r²SCAN run on RaRh₂P₄ (I4/mmm) finished: B0 = 115 GPa
r²SCAN run on In₂SiF₆ (C2/m) finished: B0 = 13 GPa
r2SCAN+rVV10 run on Zr3Be4Bi2 (P-3m1) finished: B0 = 76 GPa
r2SCAN+rVV10 run on MgCdZn2Se4 (R3m) finished: B0 = 59 GPa
r2SCAN+rVV10 run on Sc2CrZrGe4Se12 (C2) finished: B0 = 31 GPa
r²SCAN run on MgTi4N5 (Immm) finished: B0 = 268 GPa
r²SCAN run on Mn3Co8Si5 (Pm-3m) finished: B0 = 238 GPa
r2SCAN+U run on Mg₈AlV₁₅O₃₂ (R3̄m) finished: B0 = 178 GPa